First-principles data

Task: estimate the GGA-PBEsol result for MoW₂O₉ (P-3m1, #164) (remark: doubtful: the cell and its end members may not have kept one structure).
Answer: ΔH_mix relative to WO₃ (Pm-3m) and MoO₃ (Pm-3m) 1.556 meV per atom